Computed values

We ran DFT (r2SCAN) on CdSe (cadmium(II) selenide) in F-43m (in shear on (111) along [11-2], other stresses relaxed) and found that its separation of the cadmium–selenium neighbours most extended by the load when sheared to 0% strain is 2.654 Å, its separation of the cadmium–selenium neighbours most extended by the load when sheared to 1.4% strain is 2.655 Å, its separation of the cadmium–selenium neighbours most extended by the load when sheared to 3.5% strain is 2.657 Å, its separation of the cadmium–selenium neighbours most extended by the load when sheared to 7% strain is 2.659 Å, its separation of the cadmium–selenium neighbours most extended by the load when sheared to 10.5% strain is 2.662 Å and its separation of the cadmium–selenium neighbours most extended by the load when sheared to 14% strain is 2.665 Å.